Simulation summary

compound, space group, functional, remark, result
orthorhombic Sc4PS3, "Cmmm, No. 65", r²SCAN, -, avg. Bader vol. (Sc) 10.7 Å³; avg. Bader vol. (P) 26.2 Å³; avg. Bader vol. (S) 25.1 Å³
monoclinic CuCr4O12, "C2, No. 5", r2SCAN+U, -, electric field gradient Vzz at Cu -13.2 ×10²¹ V/m²; asymmetry parameter of the electric field gradient at Cu 0.04; unsigned quadrupole coupling constant (QCC) of Cu 70.4 MHz; highest Cu NQR frequency 35.2 MHz
Y6GeSe3S2, C2/m, r²SCAN, -, ρλ along the worst axis 26.2 ×10⁻¹⁶ Ω m²
orthorhombic La2PtGe3, "Pmm2, No. 25", r²SCAN, "metallic, and in good metals electrons carry most of the heat", B/G 1.99; compressional wave velocity 4.25 km s⁻¹; transverse elastic wave velocity vt 2.33 km s⁻¹; average sound velocity 2.60 km s⁻¹; Debye temperature 271 K; minimum phonon thermal conductivity 0.61 W/m·K
Sr2Zn4GaSi3, P-4m2, r²SCAN, -, wavelength at the reflectance minimum 720 nm; reflectivity at the dip wavelength 41 %
orthorhombic AgNiPdO4, "Imma, No. 74", r2SCAN+U, -, 2p-projected electron count per O site in the occupied bands 4.9; mean energy of the filled oxygen 2p states measured from the Fermi level -4.03 eV
orthorhombic YAgZrS4, "Imma, No. 74", r²SCAN, -, effective electron mass in the b direction 0.35 m0; effective electron mass in the a direction 0.38 m0; electron effective mass along c 0.78 m0
FrRbTe5, Cm, HSE06, -, computed Eg (direct) 1.24 eV; computed Eg (with SOC) 0.87 eV; computed direct band gap with SOC 1.13 eV
BaRh2B2, Fddd, r²SCAN, -, unscreened Drude plasma frequency ħω_p 2.45 eV; smallest principal Drude plasma energy ħω_p 2.22 eV; lowest volume plasmon energy Ep 12.46 eV; solar absorptance of an opaque sample 53 %; daylight transmittance of a 10 nm film 25 %; width of the hyperbolic region 0.00 eV
triclinic C14H12ClNO3S, "P-1, No. 2", r2SCAN+rVV10, -, avg. Bader vol. (C) 10.5 Å³; avg. Bader vol. (H) 6.0 Å³; avg. Bader vol. (O) 17.5 Å³; avg. Bader vol. (N) 13.2 Å³; avg. Bader vol. (S) 5.7 Å³; avg. Bader vol. (Cl) 31.9 Å³
triclinic C12H28N6NiS2, "P-1, No. 2", r2SCAN+rVV10, -, unsigned quadrupole coupling constant (QCC) of S 35.8 MHz; highest S NQR frequency 17.9 MHz
tetragonal Rb2PaF6, "P4_2/mnm, No. 136", r2SCAN shifted to the HSE06 gap, -, photon energy at which the direct absorption coefficient reaches 1 μm⁻¹ 4.96 eV; computed blueshift of the absorption onset from the bandgap 2.03 eV; photon energy at which the direct absorption coefficient reaches 10 μm⁻¹ 5.20 eV; direct absorption coefficient at 589 nm 0.00 per μm; photovoltaic efficiency limit of a 0.5 μm film from direct optical transitions 0.1 %
CuGaICl3, P1, r2SCAN+rVV10, -, E_form -0.97 eV per atom
orthorhombic BaNd2CoO5, "Immm, No. 71", r2SCAN+U, -, 5p-projected electron count per Ba site in the occupied bands 5.9; centre of gravity of the occupied Ba 5p states with respect to the top of the valence band -12.35 eV; 5d-projected electron count per Nd site in the occupied bands 1.3; centre of gravity of the occupied Nd 5d states with respect to the top of the valence band -3.12 eV; 3d-projected electron count per Co site in the occupied bands 7.2; centre of gravity of the occupied Co 3d states with respect to the top of the valence band -2.86 eV
orthorhombic Y4PtTe3, "Cmmm, No. 65", r2SCAN+rVV10, -, V/N 28.3 A^3/atom
tetragonal TaFe2Ir, "P4/mmm, No. 123", r²SCAN, -, mean Bader charge on tantalum atoms 1.28 e; mean Bader charge on iron atoms 0.07 e; mean Bader charge on iridium atoms -1.42 e
tetragonal ZrMn4Si2, "P4_2/mnm, No. 136", r²SCAN, -, "ħω_p 2.39 eV; root-mean-square Fermi velocity 2.55 ×10⁵ m/s; product of electrical resistivity ρ and carrier mean free path λ 23.6 ×10⁻¹⁶ Ω m²; ωp,min 2.29 eV; maximum plasma frequency 2.59 eV; ρλ product along the best axis 21.1 ×10⁻¹⁶ Ω m²"
trigonal RbPSe3, "P3_121, No. 152", r2SCAN+rVV10 shifted to the HSE06 gap, -, long-wavelength refractive index 2.38; ε_inf 5.66; index of refraction n for 589 nm light 2.63; zero-frequency electronic birefringence Δn(0) 0.036; Δn at 589 nm 0.035; photon energy at which the direct absorption coefficient reaches 1 μm⁻¹ 2.39 eV
trigonal Li5Zn2Al2, "P-3m1, No. 164", r²SCAN, -, wavelength at the reflectance minimum 540 nm; reflectivity at the dip wavelength 33 %
cubic Cu2AgIn, "Fm-3m, No. 225", r²SCAN, -, minimum Cu–Ag interatomic distance 2.71 Å; minimum Cu–In interatomic distance 2.71 Å
monoclinic SrCe3S6, "P2_1/m, No. 11", HSE06, -, computed energy band gap 0.08 eV
Tl2GeBr4, C2/m, r2SCAN+rVV10, -, electron DOS effective mass 0.32 m0; conduction-band effective DOS at 300 K 4.5e+18 cm⁻³; energy offset of the second conduction band from the first 1.04 eV; effective mass of holes 0.51 m0; valence-band density-of-states effective mass 0.75 m0; valence band effective density of states Nv at 300 K 1.6e+19 cm⁻³
cubic HfNbMn4, "F-43m, No. 216", r²SCAN, -, slope of ln(magnetic moment) vs. ln(volume) 1.71; B 85.8 GPa
monoclinic ScHfS3, "P2_1/m, No. 11", r²SCAN, -, N(EF) with SOC 0.54 per eV per atom; cohesive energy Ec including the spin-orbit interaction 5.69 eV per atom
rhombohedral V2CSb, "R-3m, No. 166", r²SCAN, -, optical reflectivity R at 450 nm 46 %; optical reflectivity R at 550 nm 59 %; optical reflectivity R at 633 nm 63 %; optical reflectivity R at 650 nm 64 %
orthorhombic LaGaSb2, "C222_1, No. 20", r2SCAN+rVV10, -, unscreened Drude plasma frequency ħω_p 3.16 eV; smallest principal Drude plasma energy ħω_p 0.87 eV; lowest volume plasmon energy Ep 14.28 eV; solar absorptance of an opaque sample 48 %; daylight transmittance of a 10 nm film 25 %; width of the hyperbolic region 0.28 eV
hexagonal V4GaSnN2, "P-6m2, No. 187", r²SCAN, -, electric field gradient Vzz at Ga -15.3 ×10²¹ V/m²; asymmetry parameter of the electric field gradient at Ga 0.00; unsigned quadrupole coupling constant (QCC) of Ga 63.1 MHz; highest Ga NQR frequency 31.6 MHz; electric field gradient Vzz at Sn -27.5 ×10²¹ V/m²; asymmetry parameter of the electric field gradient at Sn 0.00
orthorhombic Nb2NiS5, "Cmcm, No. 63", r2SCAN+rVV10, -, ρ 4.27 g/cc
K3Mn2Br3Cl4, Immm, HSE06, -, computed Eg (direct) 5.08 eV
monoclinic Mn(OH)Br, "C2/m, No. 12", r2SCAN+U+rVV10, -, net spin moment 0.00 μ_B/atom
tetragonal LiAl2PN4, "I-42m, No. 121", HSE06, -, computed energy band gap 4.38 eV
V2CuSn, P4/mmm, r²SCAN, -, slope of ln(magnetic moment) vs. ln(volume) 1.78; B 119 GPa